Simulation summary

bare TiN(100), reaction Ru(EtCp)(NC4H4) → C11H12NRu* + H* (by C-H scission, on the surface's metal atoms; Ru(EtCp)(NC4H4) = (ethylcyclopentadienyl)(pyrrolyl)ruthenium), 1.16 nm² cell
functional: r2SCAN+rVV10
remark: this method missed its lab check on barriers; a structure isn't fully relaxed
saddle-point energy relative to the isolated reactants: -0.53 eV
largest step barrier relative to a minimum on the path: 2.11 eV

bare Ru(0001), reaction Ru(tmm)(CO)3 → C7H5O3Ru* + H* (by C-H scission; Ru(tmm)(CO)3 = tricarbonyl(trimethylenemethane)ruthenium) at a full inhibitor layer of FC6H4NH2 (bound by FC6H4NH2 → C6H5NF* + ½ H2; 2.5 per nm²), less one molecule per cell,, 1.57 nm² cell
functional: rev-vdW-DF2//r2SCAN+rVV10
remark: not checked against measurements; the top may be a constrained point on the way into the layer
saddle-point energy relative to the isolated reactants: 0.15 eV
ETS(inhibited) − ETS(uninhibited), each at its best site: 3.19 eV